Calculated properties

DFT (LDA) gives (Y + Sb)-doped rutile TiO2 (16-f.u. cell, Ti sites substituted with 1 Y and 1 Sb) (lowest-energy configuration found, relaxed to zero stress, space group Cm, parent rutile axes with a ≤ b) (remark: the same calculation in r2SCAN+rVV10 missed its lab check; the rutile cell can't hold a distortion that may lower it; functionals disagree on how polar it is; the cell is polar, so this may be a frozen ferroelectric's response; undoped rutile TiO2 comes out much too soft) a soft-mode frequency along a of 26 cm-1, a soft-mode frequency along b of 26 cm-1, a soft-mode frequency along c of 50 cm-1, a soft-mode share of the ionic permittivity along a of 0.70, a soft-mode share of the ionic permittivity along b of 0.70 and a soft-mode share of the ionic permittivity along c of 0.80. r2SCAN+rVV10 predicts that Pb-substituted Ruddlesden-Popper Sr4Ti3O10 (4 Pb on Sr sites per 2 f.u.) (lowest-energy ordering found, relaxed to zero stress, SG P1, in-plane axes of the ideal Ruddlesden-Popper cell labeled a ≤ b) (remark: this method missed its lab check; the cell is polar, so this may be a frozen ferroelectric's response; its symmetry isn't settled) has a soft-mode frequency along a of 112 cm-1, a soft-mode frequency along b of 152 cm-1, a soft-mode frequency along c of 64 cm-1, a soft-mode share of the ionic permittivity along a of 0.68, a soft-mode share of the ionic permittivity along b of 0.27 and a soft-mode share of the ionic permittivity along c of 0.22.